r2SCAN+rVV10 gives an In2O3 (100)/AgYTe2 (001) stack a work per unit area to separate the interface into two free surfaces of 1.62 J/m2, a minimum distance across the interface d_min of 2.05 Å and an interfacial dipole of 0.15 eV.
r2SCAN+rVV10 predicts that the interface between Cu (111) and orthorhombic perovskite-type CaTiO3 (100) (remark: this method failed a lab check: a work of adhesion's change between two substrates) has a reversible work per unit area to separate the interface into two free surfaces of 0.96 J/m2, a min(W_sep, 2γ_metal) of 0.96 J/m2 and a Young's contact angle of 119 °.
r2SCAN+rVV10 gives an AuZn (110)/GdTaO4 (010) stack (remark: this method failed a lab check: work of separation) a work per unit area to separate the interface into two free surfaces of 0.82 J/m2.
r2SCAN+rVV10 gives a RuO2 (110)/HoTl (110) stack a work per unit area to separate the interface into two free surfaces of 3.88 J/m2, a minimum distance across the interface d_min of 2.08 Å and a work function of RuO2 minus that of HoTl of 1.66 eV.